{"formula": "LiY₂CuSe₄", "sg": "Pmc2₁", "xc": "r²SCAN", "hydrogenic acceptor level depth E_A − E_V [meV]": 63.7, "acceptor Bohr radius [Å]": 8.1, "shallow-donor binding energy in the hydrogenic effective-mass approximation [meV]": 116.0, "a_B* of a hydrogen-like donor [Å]": 4.4, "effective static dielectric constant seen by a point charge": 14.0}
{"formula": "HgCd3Ge2Si2P8", "sg": "P-4", "xc": "r²SCAN", "hydrogenic acceptor level depth E_A − E_V [meV]": 23.9, "acceptor Bohr radius [Å]": 21.4, "effective static dielectric constant seen by a point charge": 13.7}
{"formula": "Bi₂SeS₂", "sg": "Pnma", "xc": "r²SCAN+rVV10", "hydrogenic acceptor level depth E_A − E_V [meV]": 12.9, "acceptor Bohr radius [Å]": 10.7, "shallow-donor binding energy in the hydrogenic effective-mass approximation [meV]": 2.4, "a_B* of a hydrogen-like donor [Å]": 51.4, "effective static dielectric constant seen by a point charge": 54.2}
{"formula": "Li₂Pb₂TeSe₂", "sg": "R3̄m", "xc": "r²SCAN+rVV10", "hydrogenic acceptor level depth E_A − E_V [meV]": 3.1, "acceptor Bohr radius [Å]": 52.5, "shallow-donor binding energy in the hydrogenic effective-mass approximation [meV]": 4.2, "a_B* of a hydrogen-like donor [Å]": 36.5, "effective static dielectric constant seen by a point charge": 44.3}